RPA@r2SCAN predicts that monoclinic V3TaB4 [Cm, No. 8] has a ΔE_mix vs. Cmcm TaB and Cmcm VB of 31.03 meV/atom.